DFT results

The (11-20) surface of YTeCl (space group P63mc) (8.5 Å film) was studied in r²SCAN, where its mean distance to the closest neighbouring atom equals 2.715 Å, its slab thickness d between the centres of the outermost atoms equals 7.322 Å and its minimum distance between any two atoms equals 2.602 Å.
Within PBE, a (100)-oriented surface of Ga₂Al₃As₅ (space group Imm2) (6.1 Å film) is found to have a mean distance to the closest neighbouring atom of 2.470 Å, a slab thickness d between the centres of the outermost atoms of 4.547 Å and a minimum distance between any two atoms of 2.451 Å.
Within PBE+D3(BJ), a two-dimensional crystal of tantalum disulfide (space group R-3m) (4 layers) is found to have a mean distance to the closest neighbouring atom of 2.467 Å, a vertical distance between the top and bottom atoms of 20.77 Å and an average interlayer distance d of 5.890 Å.
A (100)-oriented surface of Y₂Sc₂InN₅ (space group C2/m) (14.3 Å film) was studied in PBEsol, where its mean distance to the closest neighbouring atom equals 2.162 Å, its slab thickness d between the centres of the outermost atoms equals 12.95 Å and its minimum distance between any two atoms equals 2.007 Å.
A (110)-oriented surface of BeSnP₂ (space group I-42d) (5.7 Å film) was studied in PBEsol, where its mean distance to the closest neighbouring atom equals 2.218 Å, its slab thickness d between the centres of the outermost atoms equals 4.393 Å and its minimum distance between any two atoms equals 2.112 Å.
Within PBE, a (10-10)-oriented surface of wurtzite indium phosphide (3.6 Å film) is found to have a mean distance to the closest neighbouring atom of 2.516 Å, a slab thickness d between the centres of the outermost atoms of 1.842 Å and a minimum distance between any two atoms of 2.516 Å.
Within PBE, a (110)-oriented surface of titanium monosilicide (space group Fm-3m) (9.0 Å film) is found to have a mean distance to the closest neighbouring atom of 2.514 Å, a slab thickness d between the centres of the outermost atoms of 7.687 Å and a minimum distance between any two atoms of 2.451 Å.
The (010) surface of PtPdSi2 (space group Pmn21) (11.1 Å film) was studied in PBEsol, where its mean distance to the closest neighbouring atom equals 2.408 Å, its slab thickness d between the centres of the outermost atoms equals 10.02 Å and its minimum distance between any two atoms equals 2.374 Å.
Within PBEsol, a (11-20)-oriented surface of In₃AlP₄ (space group P3m1) (4.1 Å film) is found to have a mean distance to the closest neighbouring atom of 2.415 Å, a slab thickness d between the centres of the outermost atoms of 2.595 Å and a minimum distance between any two atoms of 2.305 Å.
A (100)-oriented surface of MgNi₂P (space group Pnma) (6.4 Å film) was studied in PBEsol, where its mean distance to the closest neighbouring atom equals 2.295 Å, its slab thickness d between the centres of the outermost atoms equals 5.759 Å and its minimum distance between any two atoms equals 2.192 Å.
A (10-10)-oriented surface of LaPd₂In (space group P6₃/mmc) (8.0 Å film) was studied in PBEsol, where its mean distance to the closest neighbouring atom equals 2.750 Å, its slab thickness d between the centres of the outermost atoms equals 6.181 Å and its minimum distance between any two atoms equals 2.663 Å.
A sheet of BiSb3Se3Te3 (space group Cm) (2 layers) was studied in PBE+D3(BJ), where its mean distance to the closest neighbouring atom equals 2.919 Å, its vertical distance between the top and bottom atoms equals 16.97 Å and its average interlayer distance d equals 9.799 Å.
A (001)-oriented surface of rutile-type ruthenium dioxide (7.7 Å film) was studied in PBEsol, where its mean distance to the closest neighbouring atom equals 1.881 Å, its slab thickness d between the centres of the outermost atoms equals 6.016 Å and its minimum distance between any two atoms equals 1.828 Å.
The (11-20) surface of MoRu (space group P-6m2) (5.5 Å film) was studied in PBE, where its mean distance to the closest neighbouring atom equals 2.590 Å, its slab thickness d between the centres of the outermost atoms equals 3.796 Å and its minimum distance between any two atoms equals 2.582 Å.
Within PBE, a (111)-oriented surface of alpha-iron (5.7 Å film) is found to have a mean distance to the closest neighbouring atom of 2.406 Å, a slab thickness d between the centres of the outermost atoms of 4.807 Å and a minimum distance between any two atoms of 2.404 Å.
A (010)-oriented surface of Sb₄SeTe₅ (space group C2/m) (8.5 Å film) was studied in PBE, where its mean distance to the closest neighbouring atom equals 2.777 Å, its slab thickness d between the centres of the outermost atoms equals 8.982 Å and its minimum distance between any two atoms equals 2.689 Å.
A (11-20)-oriented surface of K₄ZnP₂ (space group R-3m) (8.5 Å film) was studied in PBE, where its mean distance to the closest neighbouring atom equals 2.779 Å, its slab thickness d between the centres of the outermost atoms equals 5.767 Å and its minimum distance between any two atoms equals 2.220 Å.
A (010)-oriented surface of RuIr₅ (space group C2/m) (4.0 Å film) was studied in LDA, where its mean distance to the closest neighbouring atom equals 2.523 Å, its slab thickness d between the centres of the outermost atoms equals 2.468 Å and its minimum distance between any two atoms equals 2.468 Å.
A (100)-oriented surface of PbZnPF (space group P4/nmm) (4.0 Å film) was studied in PBEsol, where its mean distance to the closest neighbouring atom equals 2.296 Å, its slab thickness d between the centres of the outermost atoms equals 1.989 Å and its minimum distance between any two atoms equals 2.245 Å.
Within PBEsol, a (110)-oriented slab of CoAgAl₂ (about 8 Å thick (on the ordered crystal's own axes), with Sn for the outermost Al) is found to have a mean distance to the closest neighbouring atom of 2.519 Å, a vertical distance between the top and bottom atoms of 6.924 Å and a nearest-neighbour separation between a substitutional atom and the host film of 2.565 Å.
Within PBE, a (11-20)-oriented surface of TaCu (space group P-6m2) (5.6 Å film) is found to have a mean distance to the closest neighbouring atom of 2.593 Å, a slab thickness d between the centres of the outermost atoms of 3.861 Å and a minimum distance between any two atoms of 2.516 Å.
Within PBEsol, a (110)-oriented surface of RuNiAl₂ (space group P4/mmm) (10.5 Å film) is found to have a mean distance to the closest neighbouring atom of 2.487 Å, a slab thickness d between the centres of the outermost atoms of 8.430 Å and a minimum distance between any two atoms of 2.416 Å.
Within PBEsol, a (010)-oriented surface of Ti₂SiGe (space group C2/m) (5.4 Å film) is found to have a mean distance to the closest neighbouring atom of 2.616 Å, a slab thickness d between the centres of the outermost atoms of 3.870 Å and a minimum distance between any two atoms of 2.579 Å.
Within r²SCAN, a (110)-oriented surface of alpha-copper indium diselenide (6.1 Å film) is found to have a mean distance to the closest neighbouring atom of 2.413 Å, a slab thickness d between the centres of the outermost atoms of 4.536 Å and a minimum distance between any two atoms of 2.336 Å.
Within PBE+D3(BJ), a two-dimensional crystal of CdPb₃O₄ (space group P4mm) (1 layer) is found to have a mean distance to the closest neighbouring atom of 2.307 Å, a vertical distance between the top and bottom atoms of 6.500 Å and a cell length a of 4.143 Å.
Within r²SCAN, a (10-10)-oriented surface of beta-tin nitride (7.6 Å film) is found to have a mean distance to the closest neighbouring atom of 2.009 Å, a slab thickness d between the centres of the outermost atoms of 7.793 Å and a minimum distance between any two atoms of 1.961 Å.
A two-dimensional crystal of Mn₂P₂S₃Te₃ (space group Cm) (2 layers) was studied in rev-vdW-DF2, where its mean distance to the closest neighbouring atom equals 2.317 Å, its vertical distance between the top and bottom atoms equals 10.03 Å and its average interlayer distance d equals 6.696 Å.
Within PBEsol, a (100)-oriented slab of hafnium monosilicide (about 14 Å thick, with Ti for the outermost Hf) is found to have a mean distance to the closest neighbouring atom of 2.535 Å, a vertical distance between the top and bottom atoms of 11.67 Å and a nearest-neighbour separation between a substitutional atom and the host film of 2.486 Å.
A (0001)-oriented slab of silver (about 7 Å thick, with In for the outermost Ag) was studied in PBE, where its mean distance to the closest neighbouring atom equals 2.913 Å, its vertical distance between the top and bottom atoms equals 5.318 Å and its nearest-neighbour separation between a substitutional atom and the host film equals 3.146 Å.
A (10-10)-oriented surface of breithauptite (nickel antimonide) (space group P6₃/mmc) (10.3 Å film) was studied in PBE, where its mean distance to the closest neighbouring atom equals 2.556 Å, its slab thickness d between the centres of the outermost atoms equals 8.883 Å and its minimum distance between any two atoms equals 2.507 Å.
Within LDA, a (100)-oriented surface of orthorhombic nickel germanide (10.5 Å film) is found to have a mean distance to the closest neighbouring atom of 2.315 Å, a slab thickness d between the centres of the outermost atoms of 9.705 Å and a minimum distance between any two atoms of 2.279 Å.
A sheet of 1T-HfS2 (space group P-3m1) (3 layers) was studied in PBE+D3(BJ), where its mean distance to the closest neighbouring atom equals 2.538 Å, its vertical distance between the top and bottom atoms equals 14.46 Å and its average interlayer distance d equals 5.772 Å.